Calculated properties

Formula  Space group  Functional  Net moment [μB per atom]
Li4FeVTe2O12  P1  r2SCAN+U  0.00